First-principles data

With HSE06, on r2SCAN's cells, we obtain for Ca2Sn (Pnma) a dE_g/dP (HSE06) of -145.3 meV per GPa. Calculations on Ba3(CN2)2Te (P-3m1) with HSE06, on r2SCAN's cells yield a dE_g/dP (HSE06) of -39.0 meV per GPa. With HSE06, on r2SCAN's cells, we obtain for Cs3Li3As2 (R-3m) a dE_g/dP (HSE06) of 216.1 meV per GPa. With HSE06, on r2SCAN's cells, we obtain for CsCaSb (P4/nmm) a dE_g/dP (HSE06) of 240.1 meV per GPa. Calculations on RbCdBr3 (P4/mbm) with HSE06, on r2SCAN's cells yield a dE_g/dP (HSE06) of 125.4 meV per GPa and a derivative of the HSE06 energy gap with respect to the logarithm of the volume of -3.54 eV. With HSE06, on r2SCAN+rVV10's cells, we obtain for Y6RuI10 (P-1) a dE_g/dP (HSE06) of -64.5 meV per GPa and a derivative of the HSE06 energy gap with respect to the logarithm of the volume of 1.33 eV. With HSE06, on r2SCAN's cells, we obtain for K2AgBi (Cmcm) a dE_g/dP (HSE06) of 200.9 meV per GPa. Calculations on antifluorite K2PtCl6 (Fm-3m) with HSE06, on r2SCAN+rVV10's cells yield a dE_g/dP (HSE06) of -94.1 meV per GPa. Calculations on K3CuTe2 (R32) with HSE06, on r2SCAN's cells yield a dE_g/dP (HSE06) of 162.8 meV per GPa. Calculations on RbMgIBr2 (P4/mbm) with HSE06, on r2SCAN's cells yield a dE_g/dP (HSE06) of 164.2 meV per GPa and a derivative of the HSE06 energy gap with respect to the logarithm of the volume of -4.14 eV. With HSE06, on r2SCAN's cells, we obtain for K3Au3Sb2 (R-3m) a dE_g/dP (HSE06) of -95.9 meV per GPa. Calculations on InBF4 (Pnma) with HSE06, on r2SCAN's cells yield a dE_g/dP (HSE06) of -103.7 meV per GPa and a derivative of the HSE06 energy gap with respect to the logarithm of the volume of 1.89 eV.